First-principles data

Formula & Symmetry & Case & Theory & Remark & Result & lab value \\
\hline
NbCo$_{2}$ & Fd$\bar{3}$m, no. 227 & neutral Nb vacancy, cell size N$_{atoms}$ = 24 & RPBE & - & DOS within ~0.4 eV of E$_{F}$ 1.424 states/eV per atom; spin polarization around the Fermi energy -4.17 %; total magnetization of the cell 1.615 μB; highest spin moment of any atom 0.186 μB & - \\
ZrSnS4 & P2/m & sheet, 1 layer & HSE06 & - & ionization energy 7.22 eV & - \\
Cs5RbCl6 & P-3m1 & (10-10) surface, 8.4 Å film & HSE06@PBE & - & calculated lowest direct bandgap 4.729 eV & - \\
CdHgZnS$_{3}$ & P3m1, no. 156 & - & PBE & - & unit-cell edge length a 4.088 angstrom; unit cell dimension c 10.09 angstrom; crystallographic density D$_{x}$ 5.395 g/cc; average nearest-neighbor distance 2.465 angstrom; minimum interatomic distance 2.345 angstrom & - \\
Ta$_{3}$CP$_{2}$ & R32, no. 155 & - & PBE & - & incompressibility 221 GPa & - \\
beta-Si$_{3}$N$_{4}$ & - & neutral N interstitial, Si-rich case, periodic cell with 28 atoms & PET-OMat-S (machine-learned potential) & - & E$_{form}$ 6.98 eV & - \\
AuBeSb & Cmc2$_{1}$, no. 36 & neutral antisite Au on the Sb sublattice, cell size N$_{atoms}$ = 24 & PBEsol & - & DOS within ~0.4 eV of E$_{F}$ 0.210 states/eV per atom & - \\
CoCu & P-6m2 & - & MACE-MPA-0 (machine-learned potential) & - & Hill shear modulus 59.21 GPa; Young's modulus (Voigt–Reuss–Hill average) 158.4 GPa; C$_{11}$ 278.4 GPa; C$_{12}$ 175.1 GPa; C$_{13}$ 74.32 GPa; C$_{33}$ 273.1 GPa & - \\
ZnCd2WN4 & Pc & - & PET-OMat-S (machine-learned potential) & - & E$_{form}$ -0.11 eV per atom & - \\
Li$_{4}$Ag$_{2}$PbBi & R3m, no. 160 & (11$\bar{2}$0) surface plane, 9.4-Å-thick slab & PBE+D3(BJ) & doubtful & DOS within ~0.2 eV of E$_{F}$ 0.255 states/eV per atom & - \\
c-In$_{2}$O$_{3}$ & - & neutral In vacancy (site 1 of 2), In-rich case, periodic cell with 40 atoms & SevenNet-0 (machine-learned potential) & - & E$_{form}$ 7.75 eV & - \\
bcc Fe & Im$\bar{3}$m, no. 229 & (001) surface plane, 12.7-Å-thick slab & PBEsol & doubtful: it includes the strain energy of another functional's geometry & surface formation energy 3.02 J/m2 & Fe (δ, Im-3m): mean surface energy 2.08 J/m² (polycrystal) \\
ZrTiSi$_{4}$ & Amm2, no. 38 & (010) surface plane, 7.2-Å-thick slab & PBEsol & - & vacuum work function 4.40 eV & - \\
WMo$_{3}$Te$_{8}$ & P$\bar{6}$m2, no. 187 & substitutional Sb on the Te site (site 2 of 4), 1 out of 24 & rVV10 & - & unit-cell edge length a 3.603 angstrom; unit cell dimension c 28.20 angstrom; average of the 3 shortest interatomic distances from the doping site 2.777 angstrom; relative change in volume per atom -0.676 % & - \\
ZrTi$_{4}$N$_{5}$ & I4/m, no. 87 & (001) surface plane, 8.7-Å-thick slab & PBEsol & doubtful: it includes the strain energy of another functional's geometry & surface formation energy 1.52 J/m2 & - \\
CuPt-type InAlP$_{2}$ & - & (11$\bar{2}$0) surface plane, 6.0-Å-thick slab & PW91 & - & ionization energy 5.37 eV & - \\
chalcopyrite-type ZnGeP$_{2}$ & - & (110) surface plane, 7.7-Å-thick slab & PBE & - & ionization energy 5.28 eV & - \\
TaMoS3Se & P3m1 & neutral Se-on-Mo antisite, 24-atom cell & rev-vdW-DF2 & - & DOS within ~0.4 eV of E$_{F}$ 0.488 states/eV per atom & - \\
W$_{3}$S$_{4}$Se$_{2}$ & Cm, no. 8 & neutral W vacancy (next to 5 S and 1 Se), supercell size: 27 atoms, reference: pure elements & rev-vdW-DF2 & - & E$_{form}$ 6.08 eV & - \\
TiHfCN & R3m, no. 160 & (11$\bar{2}$0) surface plane, 7.8-Å-thick slab & PBEsol & - & vacuum work function 3.37 eV & - \\
B2 RuAl & Pm$\bar{3}$m, no. 221 & substitutional Ag on the Ru site, 1 out of 16 & PBE & doubtful & DOS within ~0.4 eV of E$_{F}$ 0.668 states/eV per atom & - \\
AgReO$_{4}$ & I4$_{1}$/a, no. 88 & (001) surface plane, 11.6-Å-thick slab & PBEsol & - & electron affinity χ 5.26 eV & - \\
GaS & R-3m & Pb substituting for Ga, 1 in 14 & PBE+D3(BJ) & - & total magnetization of the cell 1 μB; highest spin moment of any atom 0.131 μB & - \\
HfTa$_{4}$C$_{5}$ & C2/m, no. 12 & - & PBE & - & DOS within ~0.4 eV of E$_{F}$ 0.278 states/eV per atom & - \\